Simulation summary

According to DFT-HSE06, Ge at the O position in LiNbO3-type LiTaO₃ (1/24 substitution) (remark: doubtful: a label or description may not fit the structure that was computed) has a mean distance from the doped site to its 4 nearest neighbours of 2.369 Å.